Calculated properties

When amorphous Si43N27C21H9 at 2.811 g/cm³ is calculated with r2SCAN+rVV10 (remark: a learned potential made the glass), the calculated pressure is -6.3 GPa.